Crystal & Space group & Method & Gap slope with pressure [meV/GPa] & Theoretical gap slope with log volume [eV] & Theoretical least direct gap slope with log volume [eV] & Hydrostatic bulk modulus [GPa] \\
\hline
Nb2Cs5S4Cl9 & Immm & r²SCAN+rVV10 & -89.6 & 1.65 & 1.65 & 18.5 \\